Computed values

PET-OMat-S (machine-learned potential) run on RbScGeBr6 in P312 finished: formation energy = -1.53 eV atom⁻¹
PBEsol+D3 run on Mg5S3Te2 in Imm2 (remark: doubtful: it includes the strain energy of another functional's geometry) finished: formation energy = -1.18 eV atom⁻¹
SCAN run on scheelite-type yttrium vanadate (remark: doubtful: it includes the strain energy of another functional's geometry) finished: formation energy = -3.36 eV atom⁻¹
GGA-PBEsol run on BaSb2O6 in P-31m finished: formation energy = -2.02 eV atom⁻¹